Simulation summary

Calculations on ordered ZnS0.5Te0.5 in R3m, No. 160 with DFT-r2SCAN yield a calculated minimum direct energy gap of 0.778 eV.

With B1WC, we obtain for cadmium orthogermanate in I-42m, No. 121 a calculated minimum direct energy gap of 2.989 eV.

Calculations on 2H-SiC in P63mc (+6.75% shear strain between [11-20] and [1-100]) with DD-RSH-CAM yield a calculated minimum direct energy gap of 5.103 eV. In the lab, unstrained SiC (3C, F-43m) shows a smallest direct gap of 5.8 eV (X5v-X1c critical point transition, assigned with band calculation, reflectivity).

Calculations on GaCuBe2Te4 in I-42m, No. 121 with DFT-HSE06 yield a calculated minimum direct energy gap of 2.310 eV and a m_h* (harmonic average over directions) of 0.260 mₑ.

Calculations on antiferroelectric sodium cyanide with DFT-HSE06 yield a calculated minimum direct energy gap of 7.087 eV.

Calculations on 1T-platinum disulfide (-3% (10-10) biaxial strain) with HISS yield a calculated minimum direct energy gap of 2.043 eV.

Calculations on Cd3Se2Te in Pmm2, No. 25 (lattice fixed to that of Hg3Se2Te) with GW (G0W0 from PBEsol) yield a calculated minimum direct energy gap of 0.923 eV.

With GW (G0W0 from PBEsol), we obtain for alpha-AgGaO2 in R-3m a calculated minimum direct energy gap of 3.100 eV. In the lab, AgGaO2 (β, cristobalite structure, Pna21) shows a band gap of 2.18 eV.

Calculations on IrPS in P213, No. 198 with DFT (LDA) yield a calculated minimum direct energy gap of 2.242 eV.

With r2SCAN+rVV10, we obtain for Pb2AgBr5 in C2/c, No. 15 a calculated minimum direct energy gap of 2.333 eV.

Calculations on magnesium silicide in Fm-3m, No. 225 (under +1.5% shear between [001] and [110]) with DFT-PBEsol (remark: doubtful: the gap is so narrow that the bands may be crossed or inverted) yield a calculated minimum direct energy gap of 1.823 eV. Measurements on unstrained Mg2Si (fluorite, Fm-3m) find a smallest direct gap of 2.1 eV (Γ15 to Γ1 transition, from optical spectra).

Calculations on MgSn3O4 in Amm2, No. 38 with LAK yield a calculated minimum direct energy gap of 2.575 eV.

Calculations on Mg2GeSiAs4 in I-4 with CAM-B3LYP yield a calculated minimum direct energy gap of 4.403 eV, a Hill-averaged shear modulus G_H of 37.12 GPa, a VRH Young's modulus of 93.68 GPa, an elastic stiffness c11 of 106.0 GPa, an elastic stiffness c12 of 44.65 GPa and an elastic stiffness c13 of 50.73 GPa.

Calculations on wurtzite beryllium selenide in P63mc, No. 186 (under +1.5% shear between [1-100] and [11-20]) with GW (G0W0 from r2SCAN) yield a calculated minimum direct energy gap of 5.461 eV. In the lab, unstrained BeSe (zincblende, F-43m) shows a smallest direct gap of 5.5 eV (direct gap at zone centre).

Calculations on cesium hexachlorotitanate in P-3m1, No. 164 with RS-DDH yield a calculated minimum direct energy gap of 4.832 eV.

With DFT-PBEsol, we obtain for PNO in Cc, No. 9 a calculated minimum direct energy gap of 5.539 eV.